Calculated properties

Task: estimate the LAK on r2SCAN geometries result for Fd-3m Ge_(1−x)Bi_x with x = 0.781% (3.4×10²⁰ substitutional Bi atoms per cm³) (periodically doped with neutral impurities, r2SCAN cell parameters from before doping, excluding SOC, CB edge read at the L point) (remark: the same calculation in HSE06 missed its lab check; the mass is rough, as the band is strongly mixed; the sampled k-points may miss some valleys).
Answer: electron optical mass 0.167 mₑ and unscreened free-carrier plasma energy 1.68 eV

Q: What does GGA-PBEsol give for a 3-atom Nb cluster on single-layer hexagonal BN (lowest-energy geometry found, no chemical reaction with the support) (remark: the same calculation in r2SCAN+rVV10 missed its lab check; the program warned about an electronic state)?
A: The Eb = (E_slab + n E_atom − E_cluster/slab)/n is 4.50 eV.

Task: estimate the HSE06 + Boltzmann transport with a constant mean free path result for Mo3S3Br (space group #148) (r²SCAN geometry) (remark: not checked against measurements).
Answer: orbital contribution to the transverse MR ratio (3-axis avg., B·λ = 100 T·nm) 1.2 %, orbital contribution to the transverse MR ratio (3-axis avg., B·λ = 1000 T·nm) 35 %, longitudinal orbital magnetoresistance Δρ/ρ at Bℓ = 100 T nm, averaged over three axes 0.91 % and longitudinal orbital magnetoresistance Δρ/ρ at Bℓ = 1000 T nm, averaged over three axes 20 %

Task: estimate the r2SCAN+rVV10 result for the reaction CH3S* → CH3* + S* at a full inhibitor layer of methanethiol (bound by MeSH → CH3S* + ½ H2; 6.3 per nm²) on bare Ru(0001) (1.57 nm² cell) (remark: this method missed its lab check on layers' densities and losses).
Answer: reaction barrier 0.57 eV

Q: What does r2SCAN+rVV10//rev-vdW-DF2 give for the reaction Al(CH3CH(CH2)CH3)F* → Al(CH3CH(CH2)CH3)* + F* on Al-terminated γ-TiAl(110) (remark: this method puts whole depositions too far uphill; the slab's lower magnetic state isn't used)?
A: The reaction energy relative to isolated adsorbed species, without coadsorbate interactions is 0.36 eV.

Task: estimate the DD-r2SCAN result for Y on Al's site in alpha-Al2O3 (space group R-3c) (net spin 1 μB at charge +1 and 0 μB at charge 0) (remark: the carrier changes its orbital on the way; such barriers missed their lab check, and real ones can be far lower).
Answer: hole capture barrier from Marcus theory (initial charge state 0) 0.01 eV

Task: estimate the GGA-PBEsol result for wurtzite GaN doped with 33.3% Gd on the cation sites (σ = 0, single SQS configuration, Ga32Gd16N48) (remark: not checked against measurements).
Answer: piezoelectric coupling coefficient kt^2 8.2 %

Q: What does HSE06 on r2SCAN geometries give for a Ga atom (bonded to 4 O; to 5 O without the defect; 3.45 Å from the defect) at interstitial H (charge -1; as a hydroxyl; nearest metals Ga at 2.4 Å, Zn at 2.6 Å, Zn at 2.8 Å, In at 2.9 Å and Ga at 3.0 Å) in a-In–Ga–Zn–O with cation ratio In:Ga:Zn = 4:2:3 (remark: such values missed their lab check; a learned potential made the glass; metals trap two of the electrons, and in HSE06 such forms are almost never as stable as charge +1)?
A: The ⁷¹Ga quadrupolar coupling constant C_Q is -17.1 MHz.

Task: estimate the PBEsol ΔSCF on r2SCAN+rVV10 geometries result for an S atom (bonded to H, and to 3 Cu of the surface) of intact adsorbed SH on clean Cu(111) (areal coverage of 1.14 per square nanometer).
Answer: binding energy of the S 2p3/2 photoemission line (zero at the Fermi level, calibrated using one measured line) 162.05 eV

Q: What does rev-vdW-DF2 give for adsorbed SiHCl3 on Rh(111) (remark: this method missed its lab check; some starts fell apart, so it may be short-lived)?
A: The adsorbate binding energy (negative = attractive) is -0.54 eV and the formation energy taking HCl(g), SiH4(g) and H2(g) as reference states is -2.96 eV.

Q: What does rev-vdW-DF2 give for an adlayer of CH2CHCH2 on Ni/Si-terminated NiSi(111) (1.16 nm² cell) (remark: the surface itself rearranges)?
A: The work function for an areal density of 6.0 adsorbates per nm² is 4.07 eV, the mean Bader charge per adsorbate at 6.0 per nm² is -1.07 e, the work function for an areal density of 6.9 adsorbates per nm² is 4.20 eV and the mean Bader charge per adsorbate at 6.9 per nm² is -0.98 e.

Task: estimate the PBEsol on HSE06 geometries result for a Ta substitutional (TaSi) in diamond cubic elemental silicon (charge 0, spin 1/2, about D2d symmetry, nucleus: Si with 4 Si at 2.35 to 2.36 Å, 3.88 Å from the atom with the most spin, mean of 4 alike).
Answer: Voronoi spin population of the atom 0.001 electrons

Q: What does rev-vdW-DF2 with HSE06 band edges give for Zn on Si's site in beta-Si3N4 (space group P63/m) (with the pure elements as reservoirs) (remark: not checked against measurements)?
A: The energy of defect formation with the Fermi level at the gap centre is 3.19 eV and the q minimizing the formation energy E_f(q) at EF = Eg/2 above the VBM is -2 e.

Q: What does GGA-PBEsol give for Ni_5/β-Mo2N(001) (bare surface) (lowest-energy geometry found, no chemical reaction with the support) (remark: the same calculation in r2SCAN+rVV10 missed its lab check; rests on an intact structure that is metastable against reacting with the surface; the flat form isn't level)?
A: The ΔE of fission into supported clusters of size 3 and 2 is 0.41 eV.

Q: What does HSE06 on r2SCAN geometries give for a Ga atom (bonded to 4 O; to 5 O without the defect; 2.25 Å from the defect) at an O vacancy (charge +2; the missing O was bonded to 3 In and 1 Ga; nearest metals In at 2.2 Å, Ga at 2.2 Å, In at 2.4 Å, In at 2.7 Å and Zn at 3.0 Å) in a-In–Ga–Zn–O with cation ratio In:Ga:Zn = 4:1:1 (remark: such values missed their lab check; a learned potential made the glass; includes a lasting rearrangement of the glass)?
A: The ⁷¹Ga quadrupolar coupling constant C_Q is 30.0 MHz.

Q: What does HSE give for C on O's site next to Sn on Si's site in alpha-quartz SiO2 (space group P3221) (charge -1, spin 1/2, about C1 symmetry, nucleus: O with 2 Si at 1.60 to 1.64 Å, 2.81 Å from the atom with the most spin)?
A: The isotropic ¹⁷O hyperfine constant A_iso is -8.67 MHz, the ¹⁷O axial hyperfine parameter b with A∥ = a + 2b is -5.46 MHz, the ¹⁷O quadrupole coupling constant is -5.03 MHz, the η_EFG is 0.33, the Voronoi spin population of the atom is 0.032 electrons and the Ns↑ − Ns↓ in the atom's PAW sphere is 0.001 electrons.

Task: estimate the ωB97M-V//ωB97X-D3(BJ) result for gaseous Si(NH2)3 (name: triamidosilicon).
Answer: cation energy change on optimisation from the neutral molecule's geometry -1.51 eV and ΔE_relax (anion, neutral geometry → anion geometry) -0.59 eV

Q: What does r²SCAN give for V_N near the Si3N4/GaN interface on the polar faces of GaN (6.0 Å into the GaN from interface 2, the N face, (000-1), of GaN against Si3N4, at a site bonded to 4 Ga, Fermi level at the VBM of GaN, against N2 molecules) (remark: one site in one model; not checked against measurements)?
A: The formation energy (q = +1) is 1.82 eV, the formation energy (q = 0) is 4.24 eV and the formation energy (q = -1) is 6.84 eV.

Task: estimate the PBE0-D3(BJ)//ωB97X-D3(BJ) result for the gas-phase dissociative ionization e⁻ + IrCp(CO)(NMe3) → Ir(CO)(NMe3) + Cp⁺ + 2 e⁻ (remark: not checked against measurements).
Answer: thermodynamic threshold (T = 0 K) 11.23 eV

Task: estimate the ωB97M-V//ωB97X-D3(BJ) result for gaseous GeMe3(OPh) (name: trimethyl(phenoxy)germane) (remark: not checked against measurements; the ion is at best metastable).
Answer: EA (adiabatic) -0.62 eV and VDE (anion) 2.13 eV

Q: What does ωB97M-V//ωB97X-D3(BJ) give for the gas-phase dissociation MnH(CO)5 → MnH(CO)4 + CO (remark: not checked against measurements)?
A: The bond dissociation energy (BDE) at 0 K is 1.71 eV.

Q: What does rev-vdW-DF2 give for the reaction Ni(acac)* → Ni* + acac* on Ni(111) (acac: acetylacetonate)?
A: The stretched Ni-O bond length in the TS geometry (bond breaking) is 2.44 angstrom, the rigid-slab imaginary frequency at the first-order saddle point, given as a positive number is 60 cm-1, the net atomic Bader charges summed over the adsorbate in the transition state is -0.77 e and the zero-point energy correction to the forward activation energy is -0.08 eV.

Task: estimate the ωB97M-V without VV10//ωB97X-D3(BJ) result for gaseous Si(CH2Ph)(OMe)3 (name: (benzyl)trimethoxysilane) (remark: not checked against measurements).
Answer: mean static electronic polarizability ⟨α⟩ 22.5 Å3

Task: estimate the r²SCAN result for an O atom (bonded to 3 Ga; 3.93 Å from the defect) at an O vacancy (charge +2; the missing O was bonded to 1 Ga and 2 Zn; nearest metals Zn at 2.2 Å, Ga at 2.3 Å, Zn at 2.5 Å, Zn at 3.1 Å and Ga at 3.7 Å) in amorphous InGaZnO4 with a low mass density of 5.53 g cm⁻³ (remark: not checked against measurements; a learned potential made the glass; without the cell's charged background, about 0.2 eV higher per unit of positive charge; with the core hole its sign may differ).
Answer: initial-state chemical shift of the O 1s binding energy from its mean in the defect-free film -0.04 eV and initial-state ΔBE(O 1s) vs. the same atom without the defect 0.11 eV